Calculated properties

Within HISS, O_i point defect near the interface of a-HfO2 on a-SiO2 (z = 3.4 Å into a-HfO2 (z = 0 at interface 2), nearest bonded atoms 2 O at q = +2 and 4 Hf at q = -2) (remark: one site in one model; a metastable level in HSE06; the glass itself may hold the carrier; its depth differs with its charge; the same calculation in HSE06 missed its lab check) is found to have an E_t − E_v (+1/0), a-HfO2 of 0.51 eV. O_i point defect near the interface of a-HfO2 on a-Al2O3 (d = 3.1 Å from interface 1 into a-HfO2, first shell: 2 Hf / 1 O (charge +2), 3 Hf (charge -2)) was studied in HSE (remark: one site in one model; the glass itself may hold the carrier; includes a wider rearrangement of the stack; the defect moves or rebonds away from this site; not converged with the cell's size; this method missed its lab check), where its E_t − E_v (+2/0), a-HfO2 equals 0.75 eV, its trap depth below the conduction band of amorphous HfO2, +2/0 transition equals 4.80 eV, its E_t − E_v (+2/0), a-Al2O3 equals 0.91 eV and its trap depth below the conduction band of amorphous Al2O3, +2/0 transition equals 4.52 eV.